First-principles data

HfIr [Pmma] was studied in HSE06 (remark: without LO-TO splitting), where its highest phonon wavenumber at q = 0 (without LO–TO splitting) equals 165 1/cm.
Within PBEsol, AuZn5 [P-62m] (remark: without LO-TO splitting) is found to have a highest phonon wavenumber at q = 0 (without LO–TO splitting) of 205 1/cm.